gas-phase dissociation ZrCpCl3 → ZrCl3 + Cp by PBE0-D3(BJ)//ωB97X-D3(BJ) (remark: not checked against measurements) → energy required to break the bond at T = 0 K 4.17 eV
gas-phase dissociation GaMe2(SiCl3) → GaMe2 + SiCl3 by ωB97M-V//ωB97X-D3(BJ) (remark: not checked against measurements) → energy required to break the bond at T = 0 K 3.14 eV